{"compound": "NbScGe(001) surface", "space_group": "I4/mmm", "system": "thickness t = 22.2 Å", "method": "HSE06", "remark": "doubtful: it includes the strain energy of another functional's geometry", "surface energy per unit area [J m⁻²]": 1.00}
{"compound": "Ti2Cr2C3", "space_group": "C2/m", "method": "PBEsol", "E_f [eV/atom]": -0.60}
{"compound": "AuNb2Ta3(101) surface", "space_group": "P4/mmm", "system": "thickness t = 12.6 Å", "method": "r2SCAN", "DOS near EF (about ±0.2 eV) [states/eV per atom]": 0.923}
{"compound": "Ga6Ti", "space_group": "P6_3/mmc", "system": "niobium on the titanium site (Nb_Ti), substitution level 1/6", "method": "PBEsol", "DOS near EF (about ±0.4 eV) [states/eV per atom]": 0.412}
{"compound": "Sn3InAg4Ba2", "space_group": "C222", "system": "germanium on the tin site (Ge_Sn) (5-fold site), substitution level 1/9", "method": "HSE06", "substitution energy E_sub [eV]": 0.28}
{"compound": "Ni3CoPt4Mn", "space_group": "Imm2", "method": "PBEsol", "net spin moment [μ_B/atom]": 0.89}
{"compound": "La5Zn2Sn", "space_group": "I4/mcm", "system": "neutral La vacancy (14-fold site), 32-atom cell", "method": "r2SCAN", "avg. 1NN radial relaxation around the defect (+ outward, − inward) [Å]": -0.021, "largest displacement of a host atom [Å]": 0.387}
{"compound": "Al2Ag3Au3", "space_group": "P-62m", "method": "r2SCAN", "DOS near EF (about ±0.4 eV) [states/eV per atom]": 0.206}
{"compound": "InPt9TiHf", "space_group": "I4/mmm", "method": "r2SCAN+rVV10", "remark": "doubtful: it includes the strain energy of another functional's geometry", "E_f [eV/atom]": -0.88}
{"compound": "Ru2SrNaO6", "space_group": "Pmc2_1", "method": "HSE06", "DOS near EF (about ±0.4 eV) [states/eV per atom]": 0.103, "maximum site-projected spin moment [μ_B]": 1.482}
{"compound": "Pt2RhGe4(010) surface", "space_group": "C2/m", "system": "thickness t = 8.4 Å", "method": "r2SCAN", "surface energy per unit area [J m⁻²]": 1.31}
{"compound": "PtHf2Se4Te2", "space_group": "Cm", "method": "TASK", "remark": "doubtful", "average electron effective mass [mₑ]": 1.85}